Simulation summary

At the r2SCAN level, MnVB (P6̄2m) shows a V/N of 9.4 Å³ per atom.

At the r2SCAN level, AmRbO₂ (R3̄m) shows a 2p-projected electron count per O site in the occupied bands of 4.9 and a barycentre of the filled part of the O 2p band referenced to the valence band edge Ev of -4.08 eV.

According to r2SCAN, Cr₅Ge₃C (P6₃/mcm) has an average atomic basin volume of chromium from Bader analysis of 10.6 Å3, an average atomic basin volume of germanium from Bader analysis of 18.1 Å3 and an average atomic basin volume of carbon from Bader analysis of 9.9 Å3.

According to r2SCAN, PuPaCa₂O₈ (Cmmm) has a V/N of 14.8 Å³ per atom.